Simulation summary

NiAl (R-3m), on the lattice of NiPt
functional: DFT-LDA
mean density of states in a window of roughly ±0.2 eV centred on E_F: 0.500 states/eV per atom
⟨v_F⟩: 5.263 10⁵ m/s
maximum atom-resolved spin moment: 0.000 Bohr magnetons

K3TaO8 (I-42m)
functional: r²SCAN+D3(BJ)-ATM
volume per atom: 14.8 Å3/atom

high quartz (SiO2)
functional: GGA-PBEsol
lattice constant a: 5.086 Å
unit-cell parameter c: 5.566 Å
volumetric mass density: 2.400 g cm⁻³
mean nearest-neighbour distance: 1.617 Å
shortest Si nearest-neighbour distance: 1.617 Å
longest center-to-vertex distance in the Si coordination polyhedron: 1.617 Å
measured: a = 5.02, c = 5.48 Å (high-quartz, high-temperature form), density = 2.53 g/cm³ (β-quartz, high-temperature form)

AuCuSb (Pmm2, #25), -0.5% biaxial strain in the (001) plane
functional: GGA-PBEsol
longest center-to-vertex distance in the Au coordination polyhedron: 2.956 Å
lattice strain perpendicular to the (001) planes: 0.689 %

BiNbI8 (C2/m, #12)
functional: GW (G0W0@PBE)
theoretical E_g (direct): 1.011 eV

Fe2O3 (R-3c, #167)
functional: GGA-PBEsol
lattice constant a: 4.711 Å
unit-cell parameter c: 13.21 Å
volumetric mass density: 6.265 g cm⁻³
mean nearest-neighbour distance: 1.871 Å
shortest Fe nearest-neighbour distance: 1.871 Å
longest center-to-vertex distance in the Fe coordination polyhedron: 1.944 Å
measured: Fe2O3 (hematite, R-3c): density = 5.26 g/cm³ (specific gravity)

Co2NiSi6 (I4/mmm, #139), -2% uniaxial strain along [110]
functional: PET-OMAD-S (machine-learned potential)
volume per atom: 12.5 Å3/atom

WMoSTe3 (P3m1, #156), +2.4% uniaxial strain along [1-100]
functional: rVV10
avg. transverse strain ε_T: -0.525 %